DFT results

InGaZnO4 in P2/m, vanadium (V, which isn't a vacancy) on Ga's site, Ga and Zn ordered in rows, charge +1, spin 1/2, about Cs symmetry by DFT-HSE06 -> net unpaired spin on all gallium atoms combined 0.00 electrons, net unpaired spin on all indium atoms combined 0.01 electrons, net unpaired spin on all oxygen atoms combined 0.02 electrons, net unpaired spin on all vanadium atoms combined 0.97 electrons, net unpaired spin on all zinc atoms combined 0.00 electrons